DFT results

Task: estimate the transition-state theory on HSE06-D3(BJ)//r²SCAN+rVV10 result for Mo(CO)6 adsorbed on a full inhibitor layer of butanoic acid (bound by nPrCOOH + OH* → C4H7O2* + H2O; 4.5 per nm²) on a-Al2O3 with a surface OH coverage of 7.2 per nm² (1.11 nm² supercell) (remark: not checked against measurements; one patch of a glass that a learned potential made; the slab has a lower form; with estimated vibrations).
Answer: Arrhenius activation energy of molecular desorption at 250 °C 0.39 eV, common logarithm of k_des in s⁻¹ for the molecularly adsorbed species leaving intact at 150 °C 11.7 and common logarithm of k_des in s⁻¹ for the molecularly adsorbed species leaving intact at 250 °C 12.6

Q: What does r²SCAN+rVV10 give for the reaction H* + H* → H2(g) (recombinative desorption) at an adatom and the nearest rest atom (N-H and Al-H) on H-covered AlN(0001)-2×2 with N adatoms (1.00 nm² cell) (remark: its k-points omit Γ, so the gap may be too wide)?
A: The position of the slab's highest filled level on the vacuum scale prior to the reaction step is -6.34 eV, the position of the initial slab's lowest empty electronic state relative to E_vac is -1.99 eV and the post-reaction HOMO level of the slab relative to E_vac (any gaseous by-product removed) is -4.95 eV.

Q: What does r²SCAN give for a silicon interstitial (Si(i)) in zinc-blende Si0.5Ge0.5 (space group F-43m) (ordered alloy phase, net charge +2) (remark: such values missed their lab check; one k-point can split like atoms by about 0.3 eV; the frozen core may make Si's shifts 10 to 20% too large)?
A: The initial-state chemical shift of the silicon 2p binding energy for one atom 0.0 Å from the centre of the defect, referenced to the perfect lattice is 1.54 eV, the initial-state Si 2p core-level binding-energy shift relative to the perfect crystal, averaged over 4 atoms 2.5 Å from the defect center is 0.87 eV and the initial-state Si 2p core-level binding-energy shift relative to the perfect crystal, averaged over 5 atoms 4.6 Å from the defect center is 0.49 eV.

Q: What does PBEsol give for a helium interstitial (He(i)) in ordered Hf0.5Zr0.5O2 (space group Pc) (ordered alloy, lowest-energy configuration along the migration path) (remark: a rival form or path lies close; not checked against measurements)?
A: The defect relaxation volume for q = 0 is 4.2 Å³.

Q: What does ωB97X-D3(BJ) give for gaseous ZnMe(CH2tBu)⁺ (doublet, cation of: methyl(neopentyl)zinc)?
A: The zero-point energy EZP is 4.986 eV.

Q: What does RPBE on r²SCAN+rVV10 geometries give for a lone Sc atom on free-standing graphene with a triangular tetravacancy (central C and its three neighbours missing) singly H-terminated at its 6 rim sites (remark: the same calculation in r2SCAN+rVV10 missed its lab check)?
A: The E_sheet + E_free atom − E_sheet+atom at the most stable site is 2.49 eV, the energy at the top of the pass-through barrier, relative to the atom far from the sheet is -2.20 eV, the most favourable site energy, adatom on the perfect sheet taken as zero is -1.63 eV and the energy difference between the penetration transition state and an adatom on the pristine sheet, positive if the transition state is higher is -1.35 eV.

Task: estimate the RPBE on r²SCAN+rVV10 geometries result for one Re atom on free-standing pristine monolayer 1H-MoTe2 (remark: the same calculation in r2SCAN+rVV10 missed its lab check; a second code binds it more weakly).
Answer: E_sheet + E_free atom − E_sheet+atom at the most stable site 4.00 eV and energy at the top of the pass-through barrier, relative to the atom far from the sheet -0.72 eV

Task: estimate the r²SCAN ΔSCF result for an O atom (neighbours Zn at 1.92 Å (which has 4 O), Zn at 1.95 Å (4 O), Zn at 1.99 Å (4 O), Zn at 2.03 Å (4 O); 3.13 Å from the defect) at an O vacancy (charge +2; the missing O was bonded to 2 In and 2 Zn; nearest metals In at 2.2 Å, In at 2.4 Å, Zn at 2.7 Å, Zn at 2.9 Å and Zn at 3.1 Å) in InGaZnO4 quenched into the amorphous state at 270 K ps⁻¹ (remark: not checked against measurements; a learned potential made the glass; without the cell's charged background, about 0.2 eV higher per unit of positive charge).
Answer: O 1s XPS binding energy shift vs. the mean over O atoms in the defect-free film 0.78 eV

Task: estimate the PBEsol on HSE06 geometries result for the vacancy–fluorine complex (V(Ga)–F(O)) in beta-gallium(III) oxide (space group C2/m) (charge 0, spin 1, on the Ga site with 4 O at a mean 1.84 Å and the O site with 3 Ga at a mean 1.91 Å, about C1 symmetry, nucleus: Ga with 4 O at 1.83 to 1.86 Å, 6.23 Å from the atom with the most spin) (remark: the isotropic part lacks core polarization).
Answer: A_iso(⁶⁹Ga) -23.9 MHz and axial hyperfine coupling constant b of ⁶⁹Ga (with A∥ = a + 2b) 0.73 MHz

Q: What does r²SCAN ΔSCF on r²SCAN+rVV10 geometries give for an O atom (in ClMoO2; bonded to Mo; one of 2 alike) of the adsorbed product of the step Si-H* + MoO2Cl2 → Si-MoO2Cl* + HCl on 4H-SiC(0001) surface with each topmost Si atom capped by one H atom (coverage = 1.02/nm2) (remark: not checked against measurements; the product may have lower forms)?
A: The initial-state component of the O 1s binding energy shift with respect to O bound to Mo in gaseous MoO2Cl2 is -0.42 eV.

Q: What does r²SCAN give for substitutional molybdenum (Mo(C)) in carbon (C) (space group Fd-3m) (total spin moment of 1 μB in the +1 charge state and 2 μB in the 0 charge state) (remark: such values missed their lab check)?
A: The PL FWHM (0 K, electron capture, initial charge +1) is 0.26 eV and the emission bandwidth at 0 K for hole capture by a center of charge 0 is 0.14 eV.

Task: estimate the harmonic transition-state theory on optB88-vdW//rev-vdW-DF2 result for CH2CNHCH2(ads) → CH2CNHCH(ads) + H(ads) on the Rh(111) surface (remark: the same calculation in rev-vdW-DF2 missed its lab check on barriers).
Answer: log10 k_fwd (s⁻¹) at 200 °C 7.1, log10 k_fwd (s⁻¹) at 300 °C 8.2, log10 k_fwd (s⁻¹) at 400 °C 9.0 and common logarithm of the rate constant of the back reaction in s⁻¹ per site, at 300 °C and unit coverages 7.4